Simulation summary

Q: What does r2SCAN give for MnFe₅In₄ (P4/mmm)?
A: The net moment is 1.39 μB per atom.